First-principles data

Calculations on a neutral Ga vacancy (site 1 of 4) in Ga4AlN4P [R3m] (30-atom cell, from the pure elements) with PET-OMat-S (machine-learned potential) yield a defect formation energy of 0.04 eV. With rev-vdW-DF2, we obtain for neutral antisite selenium on the sulfur sublattice in Pt<sub>3</sub>S<sub>2</sub>Se<sub>4</sub> [C2/m] (27-atom host supercell, chemical potentials taken from the elemental phases) a defect formation energy of 0.12 eV. Calculations on neutral antisite germanium on the tellurium sublattice (3-fold site) in SnGe<sub>3</sub>Se<sub>2</sub>Te<sub>2</sub> [R3m] (32-atom host supercell, chemical potentials taken from the elemental phases) with vdW-DF-cx (remark: doubtful: it includes the strain energy of another functional's geometry) yield a defect formation energy of 1.28 eV. With r2SCAN, we obtain for a neutral Ge vacancy in SnGeSSe [R3m] (28-atom cell, from the pure elements) a defect formation energy of 0.29 eV. Calculations on a neutral lithium vacancy (11-fold site) in Li<sub>3</sub>Bi (lithium bismuthide) [P6<sub>3</sub>/mmc] (24-atom simulation cell, Li-rich chemical potentials) with PET-OMat-S (machine-learned potential) yield a defect formation energy of 1.30 eV. With r2SCAN, we obtain for the neutral carbon interstitial in TiNbRu<sub>4</sub>Al<sub>2</sub> [R-3m] (32-atom host supercell, chemical potentials taken from the elemental phases) (remark: doubtful: it includes the strain energy of another functional's geometry) a defect formation energy of 1.05 eV. With PBEsol, we obtain for a neutral hafnium vacancy in Co<sub>2</sub>HfSi<sub>2</sub> [I4/mmm] (25-atom host supercell, chemical potentials taken from the elemental phases) a defect formation energy of 4.18 eV. With LDA, we obtain for the neutral oxygen interstitial in YScN<sub>2</sub> [Pmmn] (32-atom host supercell, chemical potentials taken from the elemental phases) a defect formation energy of -0.31 eV. Calculations on a neutral B-on-P antisite in AlBNP [P3m1] (under -1% of biaxial strain in the (0001) plane (on the ordered crystal's own axes), 36-atom cell, from the pure elements) with PBEsol (remark: doubtful: it includes the strain energy of another functional's geometry) yield a defect formation energy of 2.82 eV. Calculations on a neutral O vacancy (4-fold site) in Al3InO6 [R3] (40-atom cell, from the pure elements) with PBE yield a defect formation energy of 4.51 eV. Calculations on a neutral oxygen vacancy (next to 1 O, 2 Si and 1 Sn) in SnGeSi<sub>2</sub>O<sub>8</sub> [Cmmm] (24-atom host supercell, chemical potentials taken from the elemental phases) with MACE-MPA-0 (machine-learned potential) yield a defect formation energy of 3.84 eV. With PBE+D3(BJ), we obtain for a neutral tin self-interstitial in TiSnSe<sub>4</sub> [P3m1] (24-atom host supercell, chemical potentials taken from the elemental phases) a defect formation energy of 0.32 eV. Calculations on a neutral zirconium self-interstitial in ordered Zr<sub>0.5</sub>Ti<sub>0.5</sub>Si [Pmn2<sub>1</sub>] (32-atom host supercell, chemical potentials taken from the elemental phases) with PET-OMat-S (machine-learned potential) yield a defect formation energy of 4.29 eV. Calculations on a neutral gold vacancy in β′-AuZn (32-atom simulation cell, Au-rich chemical potentials) with MACE-MPA-0 (machine-learned potential) yield a defect formation energy of 0.43 eV. With PET-OMAD-S (machine-learned potential), we obtain for a neutral Se vacancy (site 5 of 5) in Sn3SSe5 [P3m1] (36-atom cell, from the pure elements) (remark: doubtful: it includes the strain energy of another functional's geometry) a defect formation energy of 1.21 eV. With PBE, we obtain for the neutral hydrogen interstitial in Sc<sub>6</sub>AlInN<sub>8</sub> [P2/m] (32-atom host supercell, chemical potentials taken from the elemental phases) a defect formation energy of 1.00 eV.